LaMgGeSb in No. 129 was studied in r²SCAN+rVV10, where its mean atomic volume equals 25.6 A^3/atom.

Within RPBE, Cu(111) at 400 °C and 50 Pa (remark: counted from water less hydrogen) is found to have an energy of adsorbed oxygen of 1.04 eV.

Within LDA (rigid bands), CN|Si2|CH3 at +1.9% strain with 21×10¹² electrons per cm² is found to have an electric-field-induced change in E_g of 6 meV, a V_gate of -1.99 V and a capacitance-equivalent oxide thickness of 1.73 nm.

Na2HfF6 (sodium hexafluorohafnate) in No. 2 was studied in DFT-r2SCAN, where its mean atomic volume equals 12.8 A^3/atom.

Pb(AsF6)F3(100) surface in No. 15 was studied in band alignment in G0W0 (on r²SCAN's bands), where its ionization energy (G0W0) equals 13.39 eV and its G0W0 electron affinity of the most stable surface equals 8.71 eV.

Within DFT-r2SCAN, GdZnGa in P-6m2 is found to have an E_form of -0.60 eV atom⁻¹.

Within r²SCAN+U ΔSCF, scaled to measurement, parascandolaite (potassium magnesium fluoride) is found to have a first 4f–5d transition energy of divalent europium in absorption of 3.84 eV.

Within RPBE, intermetallic NiCu3Zn(151) surface in No. 65 (remark: relaxed again to a volume 8% larger than its try's) is found to have a H adsorption energy (RPBE) of -0.40 eV, a CH3 adsorption energy (RPBE) of 0.95 eV and an energy of adsorption of H minus that of CH3 using the Hammer–Hansen–Nørskov revised PBE (RPBE) functional of -1.35 eV.